rhombohedral Bi2Se3: theory against experiment

Electron mass: expt.: 0.16 m_e (density-of-states, from transport, extrapolated to band edge); 0.15 m_e (trigonal, density-of-states); 0.155 m_e | calculated: GLLB-SC 0.145 m_e; PBEsol+D3(BJ) 0.122 m_e; r2SCAN+D4 0.154 m_e; HSE06 with spin–orbit coupling 0.092 m_e; r2SCAN+rVV10 0.18 m_e; r2SCAN+D3(BJ) 0.131 m_e